r²SCAN+rVV10 predicts that a free-standing (111) film of 5 cation layers cut from monoclinic (P21/c) ZrO2 (with 2 × (O replaced by NH) on each face per 49 Å² cell) (remark: not checked against measurements) has a mean cation Bader charge in cation layer 1 (counted from the surface, mean of both faces) of 2.59 e, a mean cation Bader charge in cation layer 2 (counted from the surface, mean of both faces) of 2.66 e and a mean cation Bader charge in cation layer 3 (counted from the surface, mean of both faces) of 2.67 e.
r²SCAN+rVV10 predicts that a free-standing (001) film of 3 cation layers cut from polar orthorhombic (Pca21) HfO2 (polar axis c, bare) (remark: not checked against measurements; it may have no barrier to the lower form; only metastable) has a mean cation Bader charge in cation layer 1 (counted from the polarization's positive face) of 2.57 e, a mean cation Bader charge in cation layer 2 (counted from the polarization's positive face) of 2.65 e and a mean cation Bader charge in cation layer 3 (counted from the polarization's positive face) of 2.59 e.
r²SCAN+rVV10 predicts that a free-standing (011) film of 4 cation layers cut from polar orthorhombic (Pca21) Hf0.5Zr0.5O2 (polar axis c, Hf and Zr in alternate planes, with 1 × (F⁻ added on the positive face and O replaced by F on the negative face) per 37 Å² cell) (remark: not checked against measurements) has a mean cation Bader charge in cation layer 1 (counted from the polarization's positive face) of 2.63 e, a mean cation Bader charge in cation layer 2 (counted from the polarization's positive face) of 2.64 e, a mean cation Bader charge in cation layer 3 (counted from the polarization's positive face) of 2.68 e and a mean cation Bader charge in cation layer 4 (counted from the polarization's positive face) of 2.61 e.